DFT results

P2 Pb1 Si1 (No. 160), under 1 GPa by hybrid DFT (HSE06) (remark: doubtful: the step to a band edge, which was taken from another method's bands, may not hold here) → calculated minimum direct energy gap 1.631 eV
In2 S4 Zn1 (No. 39) by DFT (r2SCAN) → m_e* 0.22 m0